Simulation summary

Formula & Symmetry & Case & Method & Net spin on all the La atoms [electrons] & Net spin on all the O atoms [electrons] & Net spin on all the Sc atoms [electrons] \\
\hline
hexagonal La$_2$O$_3$ & P-3m1 & Sc-for-La substitution, net charge +1, electron spin 1/2, roughly Cs local symmetry & DD-PBE0 on HSE06 geometries & -0.01 & 1.02 & -0.01 \\